Calculated properties

* gaseous MnS2, name: manganese disulfide: binary-encounter-Bethe (BEB) theory on Hartree-Fock orbitals with an ωB97M-V threshold (remark: not checked against measurements; its ionization threshold is unsure; Hartree-Fock's electronic state may differ from DFT's; spin-contaminated) total electron impact ionisation cross-section at 10 eV 0.138 Å², total electron impact ionisation cross-section at 12 eV 0.945 Å², total electron impact ionisation cross-section at 15 eV 2.84 Å², total electron impact ionisation cross-section at 20 eV 5.37 Å², total electron impact ionisation cross-section at 30 eV 8.38 Å², total electron impact ionisation cross-section at 50 eV 10.4 Å²
* e + PdO → Pd+ + O- + e (ion-pair production, gas phase): PBE0-D3(BJ)//ωB97X-D3(BJ) (remark: not checked against measurements; includes a large, rough spin-orbit shift) thermodynamic threshold (T = 0 K) 9.31 eV
* indium gallium oxide (amorphous, 3 In per 1 Ga), O atom (bonded to 3 In and 1 Ga at 1.89 to 2.36 Å), no defects, quench #2: LAK on r²SCAN geometries (remark: such values missed their lab check; a learned potential made the glass) ¹⁷O quadrupole coupling C_Q (eQV_zz/h) -2.27 MHz
* Al_Co defect 0.9 Å beneath the Co/Si-terminated (100) surface of CoSi, optimized geometry has Al off its nominal site: RPBE on rescaled rev-vdW-DF2 geometries (remark: the same calculation in rev-vdW-DF2 missed its lab check on pure metals) segregation energy E_seg with respect to the same type of site at a depth of 4.3 Å (negative if this site is favoured) -0.80 eV
* amorphous In-Ga-Zn oxide (In:Ga:Zn = 1:1:4), O atom (neighbours Ga at 1.89 Å (which has 4 O), Zn at 1.96 Å (4 O), Zn at 2.04 Å (4 O), Zn at 2.09 Å (5 O); 2.46 Å from the defect) at an O vacancy (charge +2; the missing O was bonded to 1 In and 3 Zn; nearest metals Zn at 2.0 Å, Zn at 2.3 Å, In at 2.4 Å, Zn at 2.6 Å and Zn at 3.3 Å): LAK ΔSCF on r²SCAN geometries (remark: not checked against measurements; a learned potential made the glass; without the cell's charged background, about 0.2 eV higher per unit of positive charge) core-electron binding energy shift ΔCEBE of O 1s from the O mean in the defect-free film 0.49 eV
* additional nickel atom in the amorphous SiO2 matrix, charge state 0, averaged over the lowest-energy site in each cell: DD-PBE0 on r²SCAN geometries (remark: not checked against measurements; a learned potential made the glass; an electronic state is unsure; this method may prefer other sites) solution energy relative to an isolated Ni atom 0.13 eV
* gaseous HfCp2Me, name: bis(cyclopentadienyl)(methyl)hafnium: binary-encounter-Bethe (BEB) theory on Hartree-Fock orbitals with an ωB97M-V threshold (remark: not checked against measurements; Hartree-Fock's electronic state may differ from DFT's) total electron impact ionisation cross-section at 8 eV 0.694 Å², total electron impact ionisation cross-section at 10 eV 1.73 Å², total electron impact ionisation cross-section at 12 eV 3.77 Å², total electron impact ionisation cross-section at 15 eV 6.73 Å², total electron impact ionisation cross-section at 20 eV 12.8 Å², total electron impact ionisation cross-section at 30 eV 21.5 Å²
* bare (100) face of TiC, reaction MoO2Cl2 → MoO2Cl* + Cl*, 1.21 nm² supercell: r²SCAN+rVV10 (remark: this method missed its lab check on barriers; the saddle may be that of another motion) ΔE‡ (from the adsorbed state) 1.15 eV, transition-state energy relative to the separated reactants -2.47 eV
* aqueous conversion of [Ba(HO2)(H2O)8]⁺ (capped square antiprismatic, singlet, ligand bound by 1 O, protonated at O) to [Ba(HO2)(H2O)7]⁺ (square antiprismatic, singlet, ligand bound by 1 O, protonated at O), balanced by liquid water; ligand, in any protonation state: peroxide: r²SCAN-D4/SMD//B3LYP-D4 with no outer waters (remark: not checked against measurements) change in standard Gibbs free energy at 25 °C 0.3 kJ/mol
* HCOOH on the hydroxylated (0001) surface of hexagonal La2O3 carrying 10.0 OH groups per nm², non-dissociative adsorption, θ = 0.83 nm⁻²: r²SCAN+rVV10 (remark: one of several forms of this termination; the surface is metastable, as it has a lower form; at best metastable, as a reacted form is lower in r2SCAN+rVV10; a bond of the surface opens) shortest bond from adsorbate O to surface La 2.60 Å, shortest bond from adsorbate C to surface O 1.51 Å, shortest hydrogen-to-acceptor distance, O-H···O, with the H from the adsorbate 1.73 Å, largest Δd(C-O) on adsorption 0.110 Å, largest Δd(O-H) on adsorption 0.025 Å, largest Δd(C-H) on adsorption 0.006 Å
* gas-phase reaction AlH2(NEtMe) → AlH2 + NEtMe: PBE0-D3(BJ) R(Al-N_LG) in the reactant, LG = leaving group 1.771 Å, total Mayer-Wiberg bond order to the leaving ligand 0.99, relaxed force constant of the breaking bond 388 N/m, net charge on the dissociating ligand in the undissociated reactant from Bader analysis -0.78 e, electronic bond dissociation energy without fragment relaxation 401 kJ/mol
* adatom of H on free-standing monolayer MoS2 (2H) under 2% biaxial compression: r²SCAN+rVV10 (remark: not checked against measurements) E^f[D^0] with H2(g) as the reservoir 1.63 eV
* indium gallium oxide (amorphous, 1 In per 1 Ga), In atom (neighbours O at 2.12, 2.14, 2.22, 2.26, 2.29 and 2.40 Å; nearest metal In at 3.08 Å; 4.91 Å from the defect) at an O vacancy (charge +1; the missing O was bonded to 1 In and 2 Ga; nearest metals Ga at 1.7 Å, Ga at 1.8 Å, In at 2.5 Å, In at 3.5 Å and In at 3.8 Å): DFT (r2SCAN) (remark: not checked against measurements; a learned potential made the glass; this method's Ga and In couplings were 30 to 70% too small in two measured radicals; the isotropic part lacks core polarization; this form is never the stable one in HSE06) isotropic part of the ¹¹⁵In hyperfine tensor 153 MHz, ¹¹⁵In HFCC (smallest-magnitude principal component) 151 MHz, ¹¹⁵In A-tensor principal value (middle by absolute value) 151 MHz, largest-magnitude eigenvalue of the In-115 hyperfine matrix 158 MHz
* an isolated pair of neutral B and Pd atoms, lowest electronic state found, relative to the separate atoms: scalar-relativistic CCSD(T) (remark: not checked against measurements) pair potential V(r) at r = 0.125 Å 10506.5 eV, pair potential V(r) at r = 0.15 Å 7617.6 eV, pair potential V(r) at r = 0.2 Å 4503.9 eV, pair potential V(r) at r = 0.25 Å 2873.8 eV, pair potential V(r) at r = 0.3 Å 1890.4 eV, pair potential V(r) at r = 0.35 Å 1283.7 eV
* the gas-phase dissociation W(O)Me → WO + CH3: r²SCAN-D4//ωB97X-D3(BJ) (remark: not checked against measurements; a ground state's spin is unsure) bond dissociation energy at 0 K 3.00 eV
* reaction Ir(CH2CHCHCH2)(Cp)* → Ir(CH2CHCCH2)(Cp)* + H* on Ir(211): r²SCAN+rVV10//rev-vdW-DF2 (remark: this method puts whole depositions too far uphill) ΔE_rxn (species adsorbed separately) -1.39 eV
* c-BN, As_B defect, zero net charge: HSE06 (partly with r²SCAN force constants) + T-matrix and Boltzmann transport (remark: the same calculation in r2SCAN missed its lab check; from a small supercell, whose images affect the defect strongly) defect concentration for a 10% reduction in lattice thermal conductivity at room temperature 1.9e+18 cm^-3, defect concentration for a 50% reduction in lattice thermal conductivity at room temperature 3.2e+19 cm^-3
* t-Hf0.5Zr0.5O2 (P42/nmc) with 9.38% N on the anion sites and 4.69% compensating O vacancies (per O site), unstressed, disorder represented by a single Hf16Zr16O55N6 quasirandom cell: hybrid DFT (HSE06) (remark: not checked against measurements) theoretical bandgap (counting any defect levels) 4.9 eV
* WSe2 (2H polytype, P63/mmc) containing 6.7×10²⁰ Nb atoms per cm³ on 4.17% of its W lattice sites, ordered uncharged dopants in a bulk layered crystal, r2SCAN+rVV10-optimized lattice of the undoped material, spin-orbit effects ignored: TASK on r²SCAN+rVV10 geometries (remark: the same calculation in HSE06 missed its lab check; the sampled k-points may miss some valleys) Drude effective mass of the pure host with as many valence-band holes on a homogeneous negative background 0.817 m_e, bare plasma frequency ω_p of the pristine host at equal hole density in a uniform neutralising background 1.06 eV
* Ti-site Sn in amorphous TiSi, arithmetic mean over sites: PBEsol on r²SCAN geometries (remark: not checked against measurements; a learned potential made the glass) substitutional formation energy referenced to bulk Sn and bulk Ti 1.81 eV
* Ni(CH2CHCH2)2* → Ni(CH2CHCH2)(CH2CCH2)* + H* on the Si-terminated NiSi2(111) surface: harmonic transition-state theory on RPBE//rev-vdW-DF2 (remark: the barrier may be too low, as DFT didn't follow the whole path) decadic logarithm of the forward rate coefficient in s⁻¹ at 200 °C -0.1, decadic logarithm of the forward rate coefficient in s⁻¹ at 300 °C 2.3, decadic logarithm of the forward rate coefficient in s⁻¹ at 400 °C 4.0, log10(k_rev/s⁻¹) at 300 °C, per site at unit coverages 4.4, log10 of the reaction probability per gas-surface collision at 300 °C -3.0
* TS of the silylation RhH(CO)4(g) + SiH4(g) → Rh(SiH3)(CO)4(g) + H2(g), reaction path with spin multiplicity 1: ωB97X-D3(BJ) absolute value of the imaginary frequency 1274 cm-1, Σq_Hirshfeld (atoms of reactant 1) 0.23 e
* gas-phase reaction Y(MeCp)3 + H2O → Y(MeCp)2(OH) + MeCpH: r²SCAN-D4//PBE0-D3(BJ) (remark: not checked against measurements; the saddle lies below the separated products; the barrier from the reactants' complex may be much higher) single-step enthalpy barrier at 298 K from separated reactants -13.6 kJ/mol
* HfCl4 adsorbed on amorphous SiO2 with 4.1 Si-CH3 per nm², coverage 0.69 per nm², intact: rev-vdW-DF2//r²SCAN+rVV10 (remark: not checked against measurements; one small patch, and a learned potential made the glass; at best metastable, as a reacted form is lower in r2SCAN+rVV10) adsorption energy E_ads (negative = exothermic) -0.76 eV
* gas-phase reaction Al(iPr-amd)Cl2 → AlHCl2 + CH3CH(CH3)NC(CH3)NC(CH3)CH3, iPr-amd: N,N'-diisopropylacetamidinate: ωB97M(2)//PBE0-D3(BJ) (remark: the same calculation in ωB97M-V missed its lab check on main-group barriers; the saddle lies below the separated products; a bond opens before this saddle, over an unknown barrier) single-step activation enthalpy at 298 K 188.9 kJ/mol
* the gas-phase ion-pair formation e⁻ + SnCl4(PH3) → SnCl3(PH3)⁺ + Cl⁻ + e⁻: ωB97M-V//ωB97X-D3(BJ) (remark: not checked against measurements) thermodynamic threshold (T = 0 K) 6.82 eV
* a-InGaZnO (In:Ga:Zn = 2:2:1), O atom (bonded to 3 In and 1 Zn at 2.00 to 2.37 Å), no defects, quench #7: HSE06 on r²SCAN geometries (remark: such values missed their lab check; a learned potential made the glass) ¹⁷O quadrupole coupling C_Q (eQV_zz/h) -1.49 MHz
* gas-phase reaction [InH2(OiPr)]2 → 2 InH2(OiPr): ωB97M(2)//PBE0-D3(BJ) (remark: not checked against measurements) ΔH_298K of dissociation 216.7 kJ/mol
* subsurface interstitial H under the Ru(0001) surface, the most weakly bound atom of an adsorbed layer of 15.7 H atoms/nm² (9 per cell), with the others left on the surface, most stable site up to 2.15 Å deep: rev-vdW-DF2 lowest of the three vibrational frequencies of H (host atoms fixed) 737 cm-1, second lowest of the three H normal-mode frequencies in a rigid host 1051 cm-1, H vib. freq. (fixed host, max. of 3 modes) 1055 cm-1
* diamond (C), H_i defect, net spin moment: 0 μB for charge +1, 1 μB for charge 0: r²SCAN + one-dimensional multiphonon theory with HSE06 coupling (remark: from an extrapolated curve; other routes probably dominate; such values missed their lab check badly, and real capture can be far faster) electron-capture cross section of the +1 charge state at room temperature, direct multiphonon process 9.7e-24 cm²
* aqueous ([SbF(OH)5]⁻ + 2 H⁺)/([SbF(OH)3]⁻ + 2 H2O) half-cell (n = 2): PBE0-D3(BJ)/SMD//B3LYP-D4 with no outer waters (remark: the same calculation in ωB97M-V/SMD missed its lab check; the method's mean absolute error on like measurements is 0.38 V) standard redox potential (vs. SHE) 0.49 V
* amorphous InGaZnO4 of low density (5.24 g/cm³), Zn atom (bonded to 4 O; 2.98 Å from the defect) at interstitial H (charge -1; as a hydroxyl; nearest metals Ga at 2.6 Å, In at 2.7 Å, In at 2.7 Å, In at 2.9 Å and Zn at 3.0 Å): HSE06 on r²SCAN geometries (remark: such values missed their lab check; a learned potential made the glass; metals trap two of the electrons, and in HSE06 such forms are almost never as stable as charge +1; includes a lasting rearrangement of the glass) ⁶⁷Zn quadrupolar coupling constant C_Q -29.9 MHz